First-principles data

| compound | space group | case | method | remark | substitution energy E$_{sub}$ [eV] |
|---|---|---|---|---|---|
| hexagonal V$_5$Si$_3$ | P6$_3$/mcm, no. 193 | As atom occupying a Si lattice site, 1 out of 12 | PBEsol | - | 0.10 |
| monoclinic In$_5$Al$_3$As$_8$ | Cm, no. 8 | Fe atom occupying an Al lattice site (site 2 of 3), 1 out of 6 | r2SCAN | - | 1.96 |
| La5InAl4 | P4/mmm | Tl substituting for Al (site 2 of 2), 1 in 16 | PBEsol | - | -0.14 |
| orthorhombic La$_5$Rh$_2$Au | Fmmm, no. 69 | Ru atom occupying a Rh lattice site, 1 out of 8 | PBEsol | - | 0.75 |
| CdZn5S2Se4 | P1 | N substituting for Se (site 2 of 4), 1 in 8 | PBEsol | - | 2.80 |
| cubic BaSi$_2$ | - | Rb atom occupying a Ba lattice site, 1 out of 8 | LDA | doubtful: it includes the strain energy of another functional's geometry | 1.32 |
| orthorhombic LaRhNiSnSb | Cmme, no. 67 | Bi atom occupying a Sb lattice site, 1 out of 6 | HSE06 | doubtful: it includes the strain energy of another functional's geometry | 0.96 |
| CoPdZn6 | P4/mmm | Pt substituting for Pd, 1 in 4 | r2SCAN+rVV10 | - | -0.48 |
| orthorhombic Zn$_4$As$_2$Se | Cmcm, no. 63 | Ge atom occupying an As lattice site (6-fold site), 1 out of 8 | r2SCAN | - | 1.48 |
| rhombohedral In$_3$AlAs$_4$ | R$\bar{3}$m, no. 166 | Pb atom occupying an In lattice site (site 2 of 2), 1 out of 12 | PBEsol | - | 0.35 |
| orthorhombic Mg$_2$ZnS$_2$Se | Cmc2$_1$, no. 36 | Ga atom occupying a Zn lattice site, 1 out of 8 | BLYP | doubtful: it includes the strain energy of another functional's geometry | 1.42 |
| orthorhombic InGaAlSb$_3$ | Amm2, no. 38 | Ge atom occupying an Al lattice site, 1 out of 4 | PBEsol | - | 0.20 |
| Ta2GaC MAX phase | P63/mmc | Na substituting for Ta, 1 in 16 | MS-PBEl | doubtful: it includes the strain energy of another functional's geometry | 2.72 |
| cubic La$_3$Sb | Pm$\bar{3}$m, no. 221 | Si atom occupying a Sb lattice site, 1 out of 8 | r2SCAN | - | 1.53 |
| PdAl | P213 | Au substituting for Pd, 1 in 16 | TM | doubtful: it includes the strain energy of another functional's geometry | 0.71 |
| trigonal Pt$_7$Cu$_2$ | P$\bar{3}$1m, no. 162 | Au atom occupying a Cu lattice site, 1 out of 6 | r2SCAN+rVV10 | doubtful: it includes the strain energy of another functional's geometry | 0.65 |
| monoclinic BaAs$_2$P | C2/m, no. 12 | S atom occupying a P lattice site, 1 out of 8 | optB88-vdW | doubtful: it includes the strain energy of another functional's geometry | 0.41 |
| orthorhombic MgB$_4$ | Pnma, no. 62 | Cd atom occupying a B lattice site (4-fold site), 1 out of 32 | r2SCAN+SOC | - | 5.68 |
| monoclinic Sc$_2$GaAlN$_4$ | P2/m, no. 10 | In atom occupying an Al lattice site, 1 out of 4 | HSE06 | - | 3.54 |
| chalcopyrite CuBSe$_2$ | - | Ga atom occupying a Cu lattice site, 1 out of 8 | MACE-MPA-0+D3(BJ) (machine-learned potential) | - | 0.67 |
| monoclinic Cd$_2$Zn$_4$S$_3$Se$_3$ | Pm, no. 6 | Hg atom occupying a Zn lattice site (site 1 of 4), 1 out of 8 | SevenNet-l3i5+D3(BJ) (machine-learned potential) | - | 1.19 |
| cubic ZrPtIn | F$\bar{4}$3m, no. 216 | Ni atom occupying a Pt lattice site, 1 out of 8 | PBEsol | - | 1.16 |
| cubic SrPt$_4$In | F$\bar{4}$3m, no. 216 | Al atom occupying an In lattice site, 1 out of 4 | vdW-DF3-opt2 | doubtful: it includes the strain energy of another functional's geometry | 0.23 |
| tetragonal CoGa$_4$Al | I4/mcm, no. 140 | Zn atom occupying an Al lattice site, 1 out of 4 | r2SCAN | - | 0.52 |
| Al2CS | P-4m2 | As substituting for C, 1 in 8 | LDA | doubtful: it includes the strain energy of another functional's geometry | -0.37 |
| cubic Ra$_2$YOsO$_6$ | Fm$\bar{3}$m, no. 225 | Se atom occupying an O lattice site, 1 out of 18 | HSE06 | not the ground state; doubtful: it includes the strain energy of another functional's geometry | 4.57 |
| rhombohedral MgCd$_5$ZnTe$_7$ | R3m, no. 160 | Se atom occupying a Te lattice site (site 5 of 7), 1 out of 21 | mBEEF | doubtful: it includes the strain energy of another functional's geometry | -0.35 |
| tetragonal BaV$_2$P$_2$ | I4/mmm, no. 139 | S atom occupying a P lattice site, 1 out of 10 | r2SCAN+SOC | - | -0.81 |
| cubic BaZrO$_3$ | Pm$\bar{3}$m, no. 221 | Co atom occupying a Zr lattice site, 1 out of 8 | PBEsol | doubtful | 8.97 |
| rhombohedral Y$_3$Tl | R$\bar{3}$m, no. 166 | Hg atom occupying a Tl lattice site, biaxial ε$_∥$ = +0.75% on (111), doping level 1/9 | r2SCAN | - | 0.13 |
| SrNbNO2 | P4mm | La substituting for Sr, 1 in 8 | r2SCAN | - | -0.70 |
| ScAsTe | P4/nmm | Si substituting for As, 1 in 8 | r2SCAN+SOC | doubtful | 0.72 |